C15 NbCr2 [Fd-3m, cubic] was studied in PBE (remark: doubtful), where its density of states within about 0.4 eV of the Fermi level equals 1.031 states/eV per atom.
Sn incorporated on the In sublattice (site 1 of 6) in In6N5P [P3m1, trigonal] (16.7% Sn substitution) was studied in LDA+SOC (remark: doubtful), where its density of states within about 0.4 eV of the Fermi level equals 0.186 states/eV per atom.
A neutral Si vacancy in WGeSi [C2/m] (36-atom cell) was studied in r2SCAN, where its density of states within about 0.4 eV of the Fermi level equals 0.292 states/eV per atom.
Within PBE, Au incorporated on the Pd sublattice (next to 2 Pd, 2 Pt and 6 Si) in PtPd2NiSi4 [Pm, monoclinic] (25% Au substitution) is found to have a density of states within about 0.4 eV of the Fermi level of 0.298 states/eV per atom.
TaNb3V2N6 [P3m1, trigonal] was studied in LDA, where its density of states within about 0.4 eV of the Fermi level equals 0.184 states/eV per atom.
Within PBE, InMo3 [Fm-3m, cubic] is found to have a density of states within about 0.4 eV of the Fermi level of 0.975 states/eV per atom, a shear modulus (Hill average) of 41.86 GPa, a Young's modulus (Hill average) of 117.5 GPa, a highest zone-centre vibration of the computed cell of 211.1 cm⁻¹, a Drude plasma energy (mean over directions) of 4.557 eV and a resistivity times mean free path, ρλ (mean over directions) of 10.65 10⁻¹⁶ Ω m².
In substituting for Ge (next to 1 Ge and 3 Sn) in SnGe3 [R3m] (1 in 21) was studied in r2SCAN, where its density of states within about 0.4 eV of the Fermi level equals 0.131 states/eV per atom.
Within PBEsol, Ta substituting for Hf in HfNbS4 [P-3m1] (1 in 4) (remark: doubtful) is found to have a density of states within about 0.4 eV of the Fermi level of 0.418 states/eV per atom.